[r2SCAN] Ta-Nb-Mo-Mn compound TaNbMoMn (F4̄3m): volume = 15.6 Å³/atom